First-principles data

When a single Ti atom adsorbed on clean NiAl(110) is calculated with transition-state theory on r2SCAN+rVV10 (remark: this method missed its lab check on barriers), the rate per path of hopping in the second easiest direction (25 °C) is 25 s⁻¹, the rate per path of hopping in the second easiest direction (100 °C) is 4300 s⁻¹, the rate per path of hopping in the second easiest direction (250 °C) is 1.5e+06 s⁻¹ and the rate per path of hopping in the second easiest direction (400 °C) is 3.8e+07 s⁻¹.

We ran transition-state theory on r2SCAN+rVV10 on a single Rh atom adsorbed on a two-monolayer pseudomorphic Rh film on Cu(111) (remark: not checked against measurements; a lower route may have been missed; the adatom is partly embedded, or the surface buckles under it; probably depends on the cell's size; the slab's magnetism may be an artefact; the added element's arrangement is assumed; the prefactor is assumed, and may be tenfold off) and found that its rate per path of hopping in the second easiest direction (25 °C) is 6.7e+06 s⁻¹, its rate per path of hopping in the second easiest direction (100 °C) is 1.3e+08 s⁻¹, its rate per path of hopping in the second easiest direction (250 °C) is 4.3e+09 s⁻¹ and its rate per path of hopping in the second easiest direction (400 °C) is 3.2e+10 s⁻¹.